First-principles data

## ZrPt9Sn2 (space group P4/mmm)
r²SCAN results
first-neighbor distance r(Pt–Pt): 2.82 angstrom
nearest-neighbour Zr–Pt distance: 2.82 angstrom
nearest-neighbour Pt–Sn distance: 2.84 angstrom

## RbKPuCl6 (space group Cc, #9)
r2SCAN+U results
mean atoms-in-molecules (AIM) basin volume for Rb: 29.0 Å3
mean atoms-in-molecules (AIM) basin volume for K: 23.5 Å3
mean atoms-in-molecules (AIM) basin volume for Pu: 17.9 Å3
mean atoms-in-molecules (AIM) basin volume for Cl: 34.5 Å3

## TiPt2Au (space group Pmmn, #59)
r²SCAN results
E_f: -0.7 eV atom⁻¹

## Sr2MnHfSe5 (space group Cmc21)
r2SCAN+rVV10 shifted to the HSE06 gap results
static index of refraction (electronic only): 2.62
clamped-ion dielectric permittivity ε(∞): 6.86
RI at 589 nm: 2.92
birefringence in the long-wavelength limit: 0.143
birefringence at 589 nm: 0.183
direct-transition absorption onset at α = 1 × 10⁴ cm⁻¹: 1.76 eV